Formula	Case	Theory	Remark	Electron Schottky barrier height with polarization pointing away from the interface [eV]	Electron Schottky barrier height with polarization pointing toward the interface [eV]	Hole barrier height for polarization directed away from the interface [eV]	Hole SBH at the interface on the head side of the polarization vector [eV]
Pt(001)/w-AlN(0001)/Pt(001) capacitor in short circuit	film thickness 8 cation planes, face-centered cubic platinum strained in-plane to match the film, atomically sharp interfaces, single-domain state	HSE06 band edges on the r2SCAN+rVV10 line-up	this method missed its lab check	3.54	3.71	2.14	1.96
ferroelectric orthorhombic (Pca2_1) ZrO₂(111) sandwiched between short-circuited Rh(111) electrodes	thickness 6 cation planes, fcc-Rh strained in plane to the ferroelectric, atomically sharp interfaces, monodomain, polarization with respect to the cubic fluorite phase	PBEsol with a finer k-mesh on r2SCAN+rVV10 geometries	the same calculation in HSE06 missed its lab check	1.63	1.73	2.18	2.08
wurtzite Zn₀.₆₇Mg₀.₃₃O(0001) film sandwiched between Nb-terminated NbN(111) electrodes under short-circuit conditions	rock-salt NbN contacts strained to fit a film 8 cation layers thick, ordered alloy with the less common cation in zigzag chains, single polarization domain	LDA on r2SCAN+rVV10 geometries	the same calculation in HSE06 missed its lab check; an interface reacted; carriers spilled into the film in r2SCAN+rVV10, so barriers and fields reflect a pinned band edge, not the interface	-0.21	-0.87	1.90	2.55
short-circuited metal-ferroelectric-metal capacitor of P4mm KNbO₃(001) with SrO-terminated SrRuO₃(001) as the metal	film: 17 cation layers, termination: NbO₂, electrodes: SrRuO₃ (cubic perovskite) strained to the film, model: abrupt single-domain	HSE06 band edges on the r2SCAN+rVV10 line-up	this method missed its lab check; carriers spilled into the film in r2SCAN+rVV10, so barriers and fields reflect a pinned band edge, not the interface	0.35	-0.29	2.56	3.20
MFM capacitor of tetragonal (P4mm) PbTiO₃ (001) with its Rh-terminated RhAl(001) top and bottom electrodes shorted	17-cation-layer film, PbO termination, CsCl-structured RhAl strained to the film lattice, abrupt monodomain model	PBEsol on r2SCAN+rVV10 geometries	the same calculation in HSE06 missed its lab check; the electrode is strained by up to 7.8%	0.76	0.48	0.93	1.22
a shorted capacitor of wurtzite Al0.67Sc0.33N (0001) between Al(111) electrodes	8 cation planes thick, ordered alloy with zigzag chains of the rarer cation, fcc Al strained to fit the film, abrupt single-domain model	HSE06 band edges on the r2SCAN+rVV10 line-up	this method missed its lab check; an electrode reconstructed	1.31	1.47	2.95	2.79
shorted capacitor of polar (Pca21) Hf0.5Zr0.5O2 (001) on W(110) and under Mo(110)	8 cation planes thick, ordered alloy, bcc W and bcc Mo strained to fit the film, abrupt single-domain model, polarization counted from cubic fluorite, polarized away from the top interface	LDA on r2SCAN+rVV10 geometries	the same calculation in HSE06 missed its lab check; sensitive to the k-mesh	1.36	1.55	2.63	2.44
zero-bias MIM junction of FE Hf₀.₅Zr₀.₅O₂(111) (Pca2_1) with Co(0001) on both sides	single-domain ordered-alloy slab with 6 cation planes, hexagonal close-packed cobalt strained to match it, abrupt contacts, P = 0 for cubic fluorite	r2SCAN+rVV10	the same calculation in HSE06 missed its lab check	1.55	1.54	3.04	3.06
zero-bias MIM junction of FE ZrO₂(001) (Pca2_1) with V(110) on both sides	8-cation-plane slab, vanadium in the bcc structure strained in plane to fit the ferroelectric, abrupt interfaces, no domain walls, polarization taken relative to the cubic CaF2-type phase	r2SCAN+rVV10	the same calculation in HSE06 missed its lab check; a band edge is near the Fermi level in r2SCAN+rVV10, so carriers may spill into the film	0.90	0.25	3.52	4.17
zero-bias MIM junction of FE Hf₀.₅Zr₀.₅O₂(111) (Pca2_1) with Ru(0001) on both sides	6 cation planes thick, ordered alloy, hcp Ru strained to fit the film, abrupt single-domain model, polarization counted from cubic fluorite, with La in place of all the outermost cations and 1/2 O removed for each outermost cation at its top interface, polarized toward the top interface	r2SCAN+rVV10	the same calculation in HSE06 missed its lab check	1.75	2.20	2.77	2.32
a shorted capacitor of polar (Pca21) Hf0.5Zr0.5O2 (001) between N-ended WN(0001) electrodes	8 cation planes thick, ordered alloy, NiAs-type WN strained to fit the film, abrupt single-domain model, polarization counted from cubic fluorite	HSE06 band edges on the r2SCAN+rVV10 line-up	this method missed its lab check; the electrode is strained by up to 7.2%; the relaxation didn't fully converge; an electrode reconstructed	1.78	3.26	4.03	2.55
wurtzite Al₀.₇₅Sc₀.₂₅N(0001) film sandwiched between Si-terminated CoSi₂(111) electrodes under short-circuit conditions	8 cation planes thick, ordered alloy with zigzag chains of the rarer cation, fluorite-type CoSi2 strained to fit the film, abrupt single-domain model	RPBE on r2SCAN+rVV10 geometries	the same calculation in HSE06 missed its lab check; an electrode reconstructed	1.27	1.72	2.48	2.03
Pd(110)/w-AlN(0001)/Pd(110) capacitor in short circuit	film thickness 8 cation planes, face-centered cubic palladium strained in-plane to match the film, atomically sharp interfaces, single-domain state	TASK on r2SCAN+rVV10 geometries	the same calculation in HSE06 missed its lab check	4.76	3.78	1.23	2.20
wurtzite Al₀.₆₇Sc₀.₃₃N(0001) film sandwiched between Al-terminated RuAl(001) electrodes under short-circuit conditions	thickness 8 cation layers, zigzag-chain ordering of the minority cation, RuAl in the CsCl structure strained to the film's in-plane lattice, single domain, abrupt interfaces	LDA on r2SCAN+rVV10 geometries	the same calculation in HSE06 missed its lab check; the electrode is strained by up to 5.5%	0.48	0.56	2.28	2.21
a shorted capacitor of tetragonal (P4mm) PbTiO3 (001) between SrO-ended SrRuO3(001) electrodes	17 cation planes thick, ending in TiO2, cubic perovskite SrRuO3 strained to fit the film, abrupt single-domain model, with Sn in place of all the outermost cations at its top interface, polarized away from the top interface	PBEsol on r2SCAN+rVV10 geometries	the same calculation in HSE06 missed its lab check; sensitive to spin; carriers spilled into the film in r2SCAN+rVV10, so barriers and fields reflect a pinned band edge, not the interface	0.98	-0.25	0.63	1.86
shorted FeCAP made of (001)-oriented Pca21 Hf₀.₅Zr₀.₅O₂ and (111)-oriented, titanium-terminated TiN electrodes	t = 8 cation layers, ordered alloy, B1 TiN strain-matched to the film, abrupt monodomain model, P = 0 for cubic fluorite, 1/2 excess F per outermost cation at the top interface, P pointing from top to bottom	PBEsol with a finer k-mesh on r2SCAN+rVV10 geometries	the same calculation in HSE06 missed its lab check	0.46	0.47	3.56	3.55
zero-bias MIM junction of FE Hf₀.₅Zr₀.₅O₂(001) (Pca2_1) with Pd(111) on both sides	8-cation-layer film, cation-ordered, fcc Pd electrodes strained to the film's lattice, monodomain, sharp interfaces, polarization referenced to the cubic fluorite phase	TASK on r2SCAN+rVV10 geometries	the same calculation in HSE06 missed its lab check; the electrode is strained by up to 5.4%	2.89	3.26	2.45	2.08
zero-bias MIM junction of FE Hf₀.₅Zr₀.₅O₂(001) (Pca2_1) with Mo(110) on both sides	film: 6 cation layers, ordered alloy, single domain, electrodes: BCC Mo strained to film, interfaces: abrupt, polarization reference: cubic fluorite	PBEsol on r2SCAN+rVV10 geometries	the same calculation in HSE06 missed its lab check; the film is so thin that its interfaces distort its middle	1.31	1.17	2.75	2.89
short-circuited metal-ferroelectric-metal capacitor of P4mm BaTiO₃(001) with SrO-terminated SrRuO₃(001) as the metal	film: 25 cation layers, termination: TiO₂, electrodes: SrRuO₃ (cubic perovskite) strained to the film, model: abrupt single-domain	HSE06 band edges on the r2SCAN+rVV10 line-up	this method missed its lab check; a band edge is near the Fermi level in r2SCAN+rVV10, so carriers may spill into the film	1.55	0.65	1.77	2.67
ferroelectric t-PbTiO₃(001) (P4mm) between (001)-oriented platinum plates with no voltage across them	9 cation planes thick, ending in TiO2, fcc Pt strained to fit the film, abrupt single-domain model	PBEsol on r2SCAN+rVV10 geometries	the same calculation in HSE06 missed its lab check; the film is so thin that its interfaces distort its middle; a band edge is near the Fermi level in r2SCAN+rVV10, so carriers may spill into the film	0.58	-0.03	1.07	1.68
wurtzite Al₀.₆₇Sc₀.₃₃N(0001) film sandwiched between Si-terminated CoSi₂(111) electrodes under short-circuit conditions	8 cation planes thick, ordered alloy with zigzag chains of the rarer cation, fluorite-type CoSi2 strained to fit the film, abrupt single-domain model	HSE06 band edges on the r2SCAN+rVV10 line-up	this method missed its lab check; an electrode reconstructed	1.32	1.49	2.91	2.74
short-circuited IrAl(110)/HfO₂(001)/IrAl(110) capacitor with a ferroelectric Pca2_1 film	monodomain ferroelectric 8 cation layers thick, CsCl-phase IrAl strained to be commensurate with it, sharp interfaces, zero of polarization at cubic fluorite	TASK on r2SCAN+rVV10 geometries	the same calculation in HSE06 missed its lab check; sensitive to the k-mesh	3.10	3.10	2.75	2.75
a shorted capacitor of polar (Pca21) ZrO2 (001) between Si-ended NiSi2(001) electrodes	8 cation planes thick, fluorite-type NiSi2 strained to fit the film, abrupt single-domain model, polarization counted from cubic fluorite	PBEsol on r2SCAN+rVV10 geometries	the same calculation in HSE06 missed its lab check; the electrode is strained by up to 5.8%; an electrode reconstructed	0.97	0.90	2.84	2.91
a shorted capacitor of wurtzite Al0.67Sc0.33N (0001) between W-ended WN(0001) electrodes	8 cation planes thick, ordered alloy with zigzag chains of the rarer cation, NiAs-type WN strained to fit the film, abrupt single-domain model	r2SCAN+rVV10	the same calculation in HSE06 missed its lab check	0.60	1.54	2.75	1.81
short-circuited metal-ferroelectric-metal capacitor of P4mm PbZr₀.₅Ti₀.₅O₃(001) with SrO-terminated SrIrO₃(001) as the metal	17 cation planes thick, ending in (Zr,Ti)O2, ordered alloy, cubic perovskite SrIrO3 strained to fit the film, abrupt single-domain model	spin-polarized r2SCAN+rVV10 on geometries relaxed without spin	the same calculation in HSE06 missed its lab check; sensitive to spin; a band edge is near the Fermi level in r2SCAN+rVV10, so carriers may spill into the film	2.23	0.15	0.61	2.70
Pt(111)/w-Al₀.₆₇Sc₀.₃₃N(0001)/Pt(111) capacitor in short circuit	8 cation planes thick, ordered alloy with zigzag chains of the rarer cation, fcc Pt strained to fit the film, abrupt single-domain model, with Mg in place of all the outermost cations at its top interface, polarized away from the top interface	PBEsol on r2SCAN+rVV10 geometries	the same calculation in HSE06 missed its lab check	1.78	1.78	1.00	1.00
a shorted capacitor of tetragonal (P4mm) BaTiO3 (001) between Fe(001) electrodes	17 cation planes thick, ending in TiO2, bcc Fe strained to fit the film, abrupt single-domain model	r2SCAN+rVV10	the same calculation in HSE06 missed its lab check; carriers spilled into the film in r2SCAN+rVV10, so barriers and fields reflect a pinned band edge, not the interface	0.07	-0.19	2.15	2.41
a shorted capacitor of polar (Pca21) ZrO2 (111) between V-ended VN(111) electrodes	6 cation planes thick, rock-salt VN strained to fit the film, abrupt single-domain model, polarization counted from cubic fluorite	spin-polarized r2SCAN+rVV10 on geometries relaxed without spin	the same calculation in HSE06 missed its lab check; the electrode is strained by up to 6.5%; an electrode reconstructed; the film became distorted at an interface	0.72	0.99	3.65	3.38
a shorted capacitor of wurtzite Al0.67Sc0.33N (0001) between N-ended ZrN(111) electrodes	8 cation planes thick, ordered alloy with zigzag chains of the rarer cation, rock-salt ZrN strained to fit the film, abrupt single-domain model	PBEsol with a finer k-mesh on r2SCAN+rVV10 geometries	the same calculation in HSE06 missed its lab check; an electrode reconstructed	1.79	1.10	0.85	1.54
ferroelectric t-BaTiO₃(001) (P4mm) between (001)-oriented aluminum plates with no voltage across them	16 cation planes thick, ending in TiO2 below and BaO above, fcc Al strained to fit the film, abrupt single-domain model, polarized toward the top interface, polarity named as it started	LDA on r2SCAN+rVV10 geometries	the same calculation in HSE06 missed its lab check; the film lost most of its polarization as it relaxed; an electrode reconstructed; carriers spilled into the film in r2SCAN+rVV10, so barriers and fields reflect a pinned band edge, not the interface; rough, as the potential in the film isn't linear	-0.22	-0.61	1.93	2.31
MFM capacitor of tetragonal (P4mm) BaTiO₃ (001) with its Co-terminated CoAl(001) top and bottom electrodes shorted	16 cation planes thick, ending in TiO2 below and BaO above, CsCl-type CoAl strained to fit the film, abrupt single-domain model, polarized toward the top interface	PBEsol with a finer k-mesh on r2SCAN+rVV10 geometries	the same calculation in HSE06 missed its lab check; carriers spilled into the film in r2SCAN+rVV10, so barriers and fields reflect a pinned band edge, not the interface	0.38	-0.14	1.43	1.94
a shorted capacitor of wurtzite GaN (0001) between N-ended MoN(0001) electrodes	8 cation planes thick, NiAs-type MoN strained to fit the film, abrupt single-domain model	PBEsol with a finer k-mesh on r2SCAN+rVV10 geometries	the same calculation in HSE06 missed its lab check; an electrode reconstructed; carriers spilled into the film in r2SCAN+rVV10, so barriers and fields reflect a pinned band edge, not the interface; in GaN, electron barriers came out too high and hole barriers too low	-0.84	1.32	2.69	0.54